Simulation summary

r2SCAN predicts that a Mg-for-Si substitution (site 2 of 2) in coesite (silicon(IV) oxide) (C2/c, #15) (1 in 8) has a computed widest band gap in the vicinity of the Fermi level of 5.188 eV and a computed E$_{gap}$ (HOMO-LUMO) of 0.534 eV. Measurements on undoped SiO2 (phase not stated) find a band gap of 9.0 eV (indirect).

vdW-DF2 gives the (110) surface of Sc3CoIn2 (P4/mmm) (9.0 Å film) a density of states within about 0.2 eV of the Fermi energy of 0.873 states/eV per atom and a largest local magnetic moment (spin contribution) of 0.888 μB.

PBEsol gives the neutral Mo vacancy (site 5 of 7) in W$_{2}$Mo$_{13}$ (P$\bar{1}$, #2) (30-atom cell, Mo-rich) a ΔE$_{f}$ of 3.21 eV.

PBEsol predicts that MgIr$_{2}$O$_{6}$(001) surface (P4$_{2}$/mnm, #136) (13.9 Å film) has a surface energy per unit area of 2.48 J m-2.

PBEsol gives a Hf-for-Zr substitution in ZrNiGa (P$\bar{6}$2m, #189) (1 in 9) a substitutional energy of 0.07 eV.

r2SCAN gives a Ca-for-Sr substitution (site 1 of 2) in Sr$_{2}$CuGa (R3m, #160) (1 in 14) a density of states within about 0.4 eV of the Fermi energy of 0.740 states/eV per atom.

HSE06 predicts that Y$_{3}$Co$_{2}$Sn$_{3}$ (C2/m, #12) has a density of states within about 0.2 eV of the Fermi energy of 0.457 states/eV per atom.

r2SCAN+rVV10 gives Co$_{8}$Al(101) surface (I4/mmm, #139) (9.4 Å film) (remark: doubtful: it includes the strain energy of another functional's geometry) a surface energy per unit area of 2.94 J m-2.

PBEsol predicts that a neutral Fe-on-Gd antisite in GdFe2 (Fd-3m) (24-atom cell) has a density of states within about 0.4 eV of the Fermi energy of 1.148 states/eV per atom, a spin polarization near the Fermi level of -29.98 %, a cell spin magnetic moment of 78.97 μB and a largest local magnetic moment (spin contribution) of 6.750 μB.

MACE-MPA-0 (machine-learned potential) predicts that Sr2Ag3Au3Ga8 (Immm) has an incompressibility of 57 GPa.

MACE-MPA-0 (machine-learned potential) predicts that HfPdNiAl (P-3m1) has a lowest zone-centre optic mode frequency (negative when imaginary) of 82.99 1/cm.

r2SCAN predicts that a Pd-for-Rh substitution (site 2 of 5) in MoFeRh$_{14}$ (P4/mmm, #123) (1 in 28) (remark: doubtful) has a lattice constant a of 5.392 Å, a cell length c of 7.591 Å, an avg. dopant–NN distance (12 neighbors) of 2.724 Å and a per-atom volume change ΔV/V$_{0}$ of 0.249 %.

PET-OMAD-S (machine-learned potential) gives Ta$_{2}$NbWC$_{4}$ (P4mm, #99) (remark: without LO-TO splitting) an ω$_{max}$(Γ) of 668 1/cm.

HSE06+D3 predicts that Bi6Se2S4Te3 (Cm) has a ΔH$_{mix}$ relative to Bi$_{2}$Se$_{2}$Te (R3m) and Bi$_{2}$S$_{2}$Te (R3m) of 3.998 meV/atom.

r2SCAN+D4 gives the neutral O vacancy (site 1 of 2) in CsRbLa$_{2}$O$_{4}$ (P$\bar{6}$m2, #187) (32-atom cell) a computed widest band gap in the vicinity of the Fermi level of 3.041 eV and a computed E$_{gap}$ (HOMO-LUMO) of 0.000 eV.

vdW-DF2 gives the neutral La vacancy in La$_{3}$ZrSb$_{5}$ (P6$_{3}$/mcm, #193) (36-atom cell) a density of states within about 0.4 eV of the Fermi energy of 0.463 states/eV per atom.